First-principles data

crystal & space group & functional & result \\
\hline
In$_{5}$Co & I4/mcm, #140 & r2SCAN & mean Bader basin volume V$_{Bader}$ of Co 15.9 Å³; mean Bader basin volume V$_{Bader}$ of In 23.4 Å³ \\
Ru$_{2}$ScSb & Fm-3m, #225 & r2SCAN & mean Bader basin volume V$_{Bader}$ of Sc 9.5 Å³; mean Bader basin volume V$_{Bader}$ of Ru 18.2 Å³; mean Bader basin volume V$_{Bader}$ of Sb 17.9 Å³ \\
In$_{2}$O$_{5}$As & P-1, #2 & r2SCAN & mean Bader basin volume V$_{Bader}$ of In 14.6 Å³; mean Bader basin volume V$_{Bader}$ of As 7.6 Å³; mean Bader basin volume V$_{Bader}$ of O 13.9 Å³ \\
C$_{16}$H$_{19}$NO$_{4}$ & P2$_{1}$, #4 & r2SCAN+rVV10 & mean Bader basin volume V$_{Bader}$ of C 8.8 Å³; mean Bader basin volume V$_{Bader}$ of H 6.4 Å³; mean Bader basin volume V$_{Bader}$ of O 15.2 Å³; mean Bader basin volume V$_{Bader}$ of N 15.6 Å³ \\
Cs$_{6}$SF$_{4}$ & Cmcm, #63 & r2SCAN+rVV10 & mean Bader basin volume V$_{Bader}$ of Cs 36.4 Å³; mean Bader basin volume V$_{Bader}$ of S 39.6 Å³; mean Bader basin volume V$_{Bader}$ of F 17.7 Å³ \\
Ga$_{9}$MgSc$_{2}$ & P4/mmm, #123 & r2SCAN & mean Bader basin volume V$_{Bader}$ of Sc 11.3 Å³; mean Bader basin volume V$_{Bader}$ of Mg 5.9 Å³; mean Bader basin volume V$_{Bader}$ of Ga 19.7 Å³ \\
GaSb4F13 & I-4 & r2SCAN & mean Bader basin volume V$_{Bader}$ of Ga 24.3 Å³; mean Bader basin volume V$_{Bader}$ of Sb 17.8 Å³; mean Bader basin volume V$_{Bader}$ of F 14.8 Å³ \\
NbTi$_{2}$HfC$_{4}$ & P2/m, #10 & r2SCAN & mean Bader basin volume V$_{Bader}$ of Hf 10.6 Å³; mean Bader basin volume V$_{Bader}$ of Ti 8.0 Å³; mean Bader basin volume V$_{Bader}$ of Nb 10.8 Å³; mean Bader basin volume V$_{Bader}$ of C 12.7 Å³ \\
Ir$_{4}$RhSc$_{5}$ & P4/mmm, #123 & r2SCAN & mean Bader basin volume V$_{Bader}$ of Sc 9.5 Å³; mean Bader basin volume V$_{Bader}$ of Rh 22.3 Å³; mean Bader basin volume V$_{Bader}$ of Ir 23.9 Å³ \\
C$_{12}$H$_{8}$CdCl$_{2}$N$_{2}$ & C2/c, #15 & r2SCAN+rVV10 & mean Bader basin volume V$_{Bader}$ of N 13.9 Å³; mean Bader basin volume V$_{Bader}$ of H 6.8 Å³; mean Bader basin volume V$_{Bader}$ of Cd 16.0 Å³; mean Bader basin volume V$_{Bader}$ of C 9.8 Å³; mean Bader basin volume V$_{Bader}$ of Cl 33.8 Å³ \\
Zn$_{6}$PdIr & Pmm2, #25 & r2SCAN & mean Bader basin volume V$_{Bader}$ of Ir 20.1 Å³; mean Bader basin volume V$_{Bader}$ of Pd 17.6 Å³; mean Bader basin volume V$_{Bader}$ of Zn 12.1 Å³ \\
In$_{5}$Mg$_{5}$Ba$_{2}$ & Pmmm, #47 & r2SCAN & mean Bader basin volume V$_{Bader}$ of Ba 31.4 Å³; mean Bader basin volume V$_{Bader}$ of Mg 13.2 Å³; mean Bader basin volume V$_{Bader}$ of In 42.9 Å³ \\
ordered TlTe$_{0.5}$S$_{1.5}$ & Pnma, #62 & r2SCAN+rVV10 & mean Bader basin volume V$_{Bader}$ of Tl 28.9 Å³; mean Bader basin volume V$_{Bader}$ of Te 23.1 Å³; mean Bader basin volume V$_{Bader}$ of S 27.4 Å³ \\
Cu$_{3}$FeCmTi$_{3}$O$_{12}$ & R-3, #148 & r2SCAN+U & mean Bader basin volume V$_{Bader}$ of Cu 9.8 Å³; mean Bader basin volume V$_{Bader}$ of Fe 7.3 Å³; average Bader volume of Cm 15.1 Å³; mean Bader basin volume V$_{Bader}$ of Ti 6.7 Å³; mean Bader basin volume V$_{Bader}$ of O 11.2 Å³ \\
cubic Laves phase Co$_{2}$Yb & - & r2SCAN & mean Bader basin volume V$_{Bader}$ of Yb 14.5 Å³; mean Bader basin volume V$_{Bader}$ of Co 15.2 Å³ \\
GaAu$_{4}$Ag$_{4}$ & I4/mmm, #139 & r2SCAN & mean Bader basin volume V$_{Bader}$ of Ag 16.0 Å³; mean Bader basin volume V$_{Bader}$ of Au 19.2 Å³; mean Bader basin volume V$_{Bader}$ of Ga 14.1 Å³ \\
Pd5Cu4Ag & P4/mmm & r2SCAN & mean Bader basin volume V$_{Bader}$ of Pd 15.8 Å³; mean Bader basin volume V$_{Bader}$ of Cu 10.9 Å³; mean Bader basin volume V$_{Bader}$ of Ag 15.8 Å³ \\
SrPt5Si2 & Immm & r2SCAN & mean Bader basin volume V$_{Bader}$ of Sr 16.8 Å³; mean Bader basin volume V$_{Bader}$ of Pt 20.2 Å³; mean Bader basin volume V$_{Bader}$ of Si 9.4 Å³ \\
Ag$_{4}$TeS$_{4}$ & I4/m, #87 & r2SCAN & mean Bader basin volume V$_{Bader}$ of Ag 22.2 Å³; mean Bader basin volume V$_{Bader}$ of Te 28.3 Å³; mean Bader basin volume V$_{Bader}$ of S 24.2 Å³ \\
Be$_{2}$Pt$_{3}$Ce & P6/mmm, #191 & r2SCAN & mean Bader basin volume V$_{Bader}$ of Ce 18.9 Å³; mean Bader basin volume V$_{Bader}$ of Pt 23.0 Å³; mean Bader basin volume V$_{Bader}$ of Be 2.3 Å³ \\
Al$_{7}$MgLa$_{2}$ & P-4m2, #115 & r2SCAN & mean Bader basin volume V$_{Bader}$ of La 24.5 Å³; mean Bader basin volume V$_{Bader}$ of Mg 7.0 Å³; mean Bader basin volume V$_{Bader}$ of Al 23.2 Å³ \\
NbTiGe & P-62m, #189 & r2SCAN & mean Bader basin volume V$_{Bader}$ of Ti 11.0 Å³; mean Bader basin volume V$_{Bader}$ of Nb 17.6 Å³; mean Bader basin volume V$_{Bader}$ of Ge 20.8 Å³ \\
Pu$_{3}$PbRb$_{2}$O$_{12}$ & P-1, #2 & r2SCAN+U & mean Bader basin volume V$_{Bader}$ of Rb 28.3 Å³; mean Bader basin volume V$_{Bader}$ of Pb 20.7 Å³; mean Bader basin volume V$_{Bader}$ of Pu 13.6 Å³; mean Bader basin volume V$_{Bader}$ of O 15.6 Å³ \\
AlAu$_{14}$Cu & Amm2, #38 & r2SCAN & mean Bader basin volume V$_{Bader}$ of Cu 11.7 Å³; mean Bader basin volume V$_{Bader}$ of Au 18.1 Å³; mean Bader basin volume V$_{Bader}$ of Al 7.5 Å³ \\
Ac$_{2}$GeTe & R-3m, #166 & r2SCAN+rVV10 & mean Bader basin volume V$_{Bader}$ of Ac 28.5 Å³; mean Bader basin volume V$_{Bader}$ of Ge 41.5 Å³; mean Bader basin volume V$_{Bader}$ of Te 47.4 Å³ \\
Ga$_{4}$Au$_{3}$CuLa$_{2}$ & P-4m2, #115 & r2SCAN & mean Bader basin volume V$_{Bader}$ of La 22.3 Å³; mean Bader basin volume V$_{Bader}$ of Cu 16.8 Å³; mean Bader basin volume V$_{Bader}$ of Au 25.5 Å³; mean Bader basin volume V$_{Bader}$ of Ga 16.2 Å³ \\
Ir$_{2}$La$_{2}$Ca & P4/mbm, #127 & r2SCAN & mean Bader basin volume V$_{Bader}$ of Ca 17.9 Å³; mean Bader basin volume V$_{Bader}$ of La 22.7 Å³; mean Bader basin volume V$_{Bader}$ of Ir 31.3 Å³ \\
Ti$_{2}$Sr$_{5}$N$_{6}$ & C2/c, #15 & r2SCAN & mean Bader basin volume V$_{Bader}$ of Sr 19.3 Å³; mean Bader basin volume V$_{Bader}$ of Ti 8.8 Å³; mean Bader basin volume V$_{Bader}$ of N 21.0 Å³ \\
In$_{3}$Rh & Cmcm, #63 & r2SCAN & mean Bader basin volume V$_{Bader}$ of Rh 20.6 Å³; mean Bader basin volume V$_{Bader}$ of In 20.7 Å³ \\
CuYBaSeS$_{2}$ & Cmcm, #63 & r2SCAN & mean Bader basin volume V$_{Bader}$ of Ba 26.7 Å³; mean Bader basin volume V$_{Bader}$ of Y 14.5 Å³; mean Bader basin volume V$_{Bader}$ of Cu 13.8 Å³; mean Bader basin volume V$_{Bader}$ of Se 30.5 Å³; mean Bader basin volume V$_{Bader}$ of S 30.8 Å³ \\
Ga$_{2}$CrMo$_{3}$C$_{2}$ & P3m1, #156 & r2SCAN & mean Bader basin volume V$_{Bader}$ of Mo 13.8 Å³; mean Bader basin volume V$_{Bader}$ of Cr 9.9 Å³; mean Bader basin volume V$_{Bader}$ of Ga 16.6 Å³; mean Bader basin volume V$_{Bader}$ of C 9.4 Å³ \\
Al$_{3}$Au$_{6}$Ca & P1, #1 & r2SCAN & mean Bader basin volume V$_{Bader}$ of Ca 13.7 Å³; mean Bader basin volume V$_{Bader}$ of Au 26.0 Å³; mean Bader basin volume V$_{Bader}$ of Al 7.5 Å³ \\